Calculated properties

## La2Cu2O5 [Pbam]
r2SCAN+U results
remark: without LO-TO splitting
maximum zone-center phonon frequency (no LO-TO splitting): 595 1/cm

## CaAl2Si2O8 [P-3c1]
DFT-r2SCAN results
theoretical min. direct gap: 5.51 eV

## Cu2Si3B2S10 [C222]
DFT-r2SCAN results
shear modulus of elasticity: 45 GPa
tensile modulus: 109 GPa

## BiSn3Te2 [P-3m1]
r2SCAN+rVV10 results
spectral width of the hyperbolic region: 0.00 eV
CIELAB chroma C*ab: 3
lightness L*: 84
colour coordinate a*: 1
CIELAB yellow-blue coordinate b*: 3
minimum plasma energy over polarizations: 1.85 eV

## K2NiO3 [Cmcm]
r2SCAN+U results
formation energy: -1.18 eV atom⁻¹

## Zn7Ga24O4N26 [Imm2], (010) surface
DFT-r2SCAN results
surface energy per unit area: 0.41 J m⁻²

## In4O5(NO3)2 [C2]
r2SCAN+rVV10 results
crystallographic density Dx: 5.07 g/cc
E_coh: 4.17 eV atom⁻¹

## Hf2ON2 [P-3c1]
DFT-r2SCAN results
formation energy: -2.38 eV atom⁻¹

## VO [R-3]
DFT-r2SCAN results
remark: the magnetic order is undecided
magnetic moment per atom: 0.00 μ_B/atom

## ZnGa3Al2As6 [P-4m2]
r2SCAN, for the best-conducting or the mean polarisation results
remark: above a zero of ε1 at 1.00 eV that is too damped to count
ħω_p of the lowest plasmon (most conductive polarisation or polarisation average): 16.02 eV

## MgZr2N3 [C2/c], wavelength: 555, thickness: 200
DFT-PBEsol results
minimum plasma energy over polarizations: 4.39 eV
principal plasma energy ratio ħω_p,mid/ħω_p,max: 1
width of the transparency window above the lowest plasmon: 0.42 eV
555 nm reflectivity: 17 %
plasmonic FOM (−Re ε/Im ε) at 555 nm: 0.00
lightness L*: 50

## Ca2MgPd3(20-25) surface [R-3m]
DFT-r2SCAN results
surface energy per unit area: 0.99 J m⁻²